DFT results

Compound & System & Method & Remark & Distance from C to its nearest bonded H neighbour [Å] & max. C-H bond distance [Å] & Internuclear distance of the carbon-nitrogen bond [Å] & z − z(top heavy atom of the adsorbate-free surface) [Å] \\
\hline
hydroxylated (001) surface of monoclinic HfO$_2$ with 7.6 bridging OH groups per nm² & C atom (in C8H26N4Zr; bonded to 3 H and N; one of 8 alike) of reacted Zr(NMe2)4 (turned into C8H26N4Zr (with H2 from the slab, on O)), coverage 0.95 per nm² & r2SCAN+rVV10 & other products may be lower & 1.09 & 1.10 & 1.47 & 3.1 \\